DFT-r2SCAN predicts that AuK5P2 (R-3m, #166) has a shear modulus (Hill average) of 9.49 GPa, a Young's modulus (Hill average) of 25.01 GPa, an elastic constant C11 of 40.68 GPa, an elastic constant C12 of 19.25 GPa and an elastic constant C13 of 6.95 GPa. MACE-MPA-0 (machine-learned potential) predicts that AgGaGeSe4 (I-4, #82) has a shear modulus (Hill average) of 15.44 GPa, a Young's modulus (Hill average) of 39.59 GPa, an elastic constant C11 of 42.36 GPa, an elastic constant C12 of 20.32 GPa, an elastic constant C13 of 26.21 GPa and an elastic constant C33 of 43.37 GPa. SevenNet-l3i5 (machine-learned potential) predicts that Mg2S3TeZn2 (R3m, #160) has a shear modulus (Hill average) of 15.87 GPa, a Young's modulus (Hill average) of 43.12 GPa, an elastic constant C11 of 75.38 GPa, an elastic constant C12 of 38.42 GPa, an elastic constant C13 of 34.34 GPa and an elastic constant C33 of 93.69 GPa. MACE-MPA-0 (machine-learned potential) predicts that Co2Pt2Ni3 (R3m) has a shear modulus (Hill average) of 91.18 GPa, a Young's modulus (Hill average) of 238.9 GPa, an elastic constant C11 of 371.9 GPa, an elastic constant C12 of 160.8 GPa, an elastic constant C13 of 122.3 GPa and an elastic constant C33 of 336.9 GPa. MACE-MPA-0 (machine-learned potential) predicts that AlInO3 (R3c, #161) (keeping the BiAlO3 lattice) has a shear modulus (Hill average) of 62.82 GPa, a Young's modulus (Hill average) of 157.3 GPa, an elastic constant C11 of 232.2 GPa, an elastic constant C12 of 91.01 GPa, an elastic constant C13 of 35.83 GPa and an elastic constant C33 of 183.5 GPa. PET-MAD-S 1.6 (machine-learned potential) gives AlGa4InSb6 (Pmm2, #25) a shear modulus (Hill average) of 26.40 GPa, a Young's modulus (Hill average) of 66.81 GPa, a Poisson's ratio (Hill average) of 0.265, a Vickers hardness (empirical estimate) of 3.987 GPa, a longitudinal speed of sound in a polycrystal of 3.943 km/s and a transverse speed of sound in a polycrystal of 2.229 km/s. MACE-MPA-0 (machine-learned potential) predicts that Cs2MoCl4IBr (I4mm) has a shear modulus (Hill average) of 3.24 GPa, a Young's modulus (Hill average) of 8.21 GPa, an elastic constant C11 of 10.96 GPa, an elastic constant C12 of 5.85 GPa, an elastic constant C13 of 2.23 GPa and an elastic constant C33 of 10.56 GPa. PET-MAD-S 1.6 (machine-learned potential) predicts that C4Ge7Si (P3m1, #156) has a shear modulus (Hill average) of 66.63 GPa, a Young's modulus (Hill average) of 166.0 GPa, an elastic constant C11 of 190.1 GPa, an elastic constant C12 of 49.12 GPa, an elastic constant C13 of 61.90 GPa and an elastic constant C33 of 267.7 GPa.